DFT results

HSE12 gives SnHg2ZnTe4 (P-4m2, #115) a calculated energy band gap of 0.64 eV. DFT-HSE06 predicts that MgTi2O4 (Cmcm) has a calculated energy band gap of 0.00 eV. DFT-HSE06 predicts that fcc Fe (Fm-3m) (-1.5% uniaxial strain along [110]) has a calculated energy band gap of 0.00 eV. In the lab, unstrained Fe (gamma, Fm-3m) shows a band gap of 0 eV (metallic, no gap). DFT-PBEsol gives D022 VPt3 (I4/mmm, #139) (ferromagnetic (110) planes stacked antiferromagnetically) a calculated energy band gap of 0.00 eV. DFT (LDA) predicts that SrPb2As2 (P-3m1, #164) has a calculated energy band gap of 0.00 eV. DFT-r2SCAN predicts that LaZnGe (P63/mmc, #194) has a calculated energy band gap of 0.00 eV. DFT-PBEsol predicts that Sc6Zn6SnPb2 (C2/m, #12) has a calculated energy band gap of 0.00 eV. GW (G0W0 from r2SCAN) gives α-germanium selenide a calculated energy band gap of 1.35 eV. As measured, GeSe (Pnma) has a band gap of 1.08 eV (indirect). DFT-r2SCAN gives Hf2AlO5 (Cmcm, #63) a calculated energy band gap of 0.00 eV. DFT-HSE06 predicts that Mo2As3 (C2/m) (-0.8% biaxial strain in the (001) plane) has a calculated energy band gap of 0.00 eV. DD-r2SCANH gives C4HN5 (P21/c, #14) (at 4 GPa) a calculated energy band gap of 6.23 eV. GW (G0W0 from r2SCAN) predicts that Sn4TeS7 (P3m1, #156) ((0001)-plane biaxial strain: +3%, cell clamped out of plane) has a calculated energy band gap of 1.73 eV.